First-principles data

1. Ba2BiSbO6 (C2/m), (010) surface, 12.0 Å film: HISS ionization energy 5.95 eV
2. Ag₂SbS₃ (Imm2, no. 44), (100) surface plane, 9.2 Å film: HSE06 hybrid DFT ionization energy 6.18 eV
3. LaCuS2 (P3m1), (11-20) surface, 12.1 Å film: GGA-PBEsol ionization energy 4.04 eV
4. ZrTi2Se6, neutral Ti vacancy in a sheet, 27-atom cell: HISS (remark: doubtful) ionization energy 6.59 eV
5. InSiS₃, 2D form: v2-sregTM ionization energy 6.16 eV
6. GeSi₄ (I4₁/amd, no. 141), (001) surface plane, 13.7 Å film, hydrogen-capped: MS1 ionization energy 5.12 eV
7. KNa₂Sb (potassium sodium antimonide), (110)-oriented slab, about 8 Å thick, with Li for the outermost Na: HSE06 hybrid DFT ionization energy 3.66 eV
8. Cs2CaF4 (I4/mmm), (001) surface, 22.1 Å film: HSEsol ionization energy 7.35 eV
9. LiLuTe2 (R-3m), (11-20) surface, 10.5 Å film: GGA-PBEsol ionization energy 4.66 eV
10. LaAuS2 (Pmma), (001) surface, 11.5 Å film: HISS ionization energy 5.18 eV
11. ZnAs2 (P43212), (001) surface, 9.7 Å film: HSE06 hybrid DFT ionization energy 5.09 eV
12. germanous oxide (GeO), S(O) in a sheet, 1 in 16: HSE06 hybrid DFT (remark: doubtful) ionization energy 6.07 eV
13. NaLuPo₂ (R3̄m, no. 166), (112̄0) surface plane, 6.6 Å film: r2SCAN meta-GGA ionization energy 4.34 eV
14. Rb₅H₃Cl₂ (C2/m, no. 12), (010) surface plane, 6.5 Å film: vdW-DF-cx (remark: doubtful: the cells may differ in a second way, such as a distortion that only some of them made, so their differences needn't come from the stated change) ionization energy 2.99 eV
15. Na₄GaI₅ (sodium gallium iodide) (C2/m, no. 12), (100) surface plane, 13.1 Å film: HSE06 hybrid DFT ionization energy 5.54 eV
16. GaAlSb₂ (gallium aluminum antimonide) (Pmn2₁, no. 31), (100) surface plane, 17.3 Å film: HSE06 hybrid DFT ionization energy 5.01 eV
17. YBiO₃ (yttrium bismuth oxide) (R3̄, no. 148), (0001) surface plane, 4.9 Å film: MS1 ionization energy 3.00 eV
18. InClBr₂ (C2, no. 5), 2D form, 2 layers: HSE06+D3 ionization energy 8.30 eV
19. Ba₂ZnNAs (P2₁/m, no. 11), (010) surface plane, 6.2 Å film: GGA-PBEsol ionization energy 3.09 eV
20. K2UO4 (I4/mmm), (001) surface, 19.8 Å film: r2SCAN meta-GGA ionization energy 4.17 eV
21. InMnVF₆ (indium manganese vanadium fluoride) (P312, no. 149), (112̄0) surface plane, 11.0 Å film: r2SCAN+rVV10 ionization energy 5.28 eV
22. CdZn₄O₅ (cadmium zinc oxide) (I4̄, no. 82), (100) surface plane, 7.3 Å film: WC ionization energy 5.85 eV
23. In3Ga2P4Sb (Cm), (010) surface, 4.1 Å film: HSE06 hybrid DFT ionization energy 5.76 eV
24. MgCd₂Se₃ (magnesium cadmium selenide) (P3̄m1, no. 164), (101̄0) surface plane, 6.8 Å film: DFT-LDA ionization energy 4.93 eV